PBEsol run on Si: the Si(001) surface with 3 Ge and 2 H added, and 1 Si removed, structure fd6be2 finished: E − E_initial = 0.03 eV